(CH3)2NNH2 adsorbed on Ir(111) precovered with 1.9 (Cp) per nm², 1.61 nm² cell
functional: rev-vdW-DF2
remark: the layer has a lower arrangement that the search missed
minimum adsorbate–surface N–Ir distance: 2.27 Å
C–N bond distance in the adsorbate: 1.48 Å
r(N–N) within the adsorbate: 1.46 Å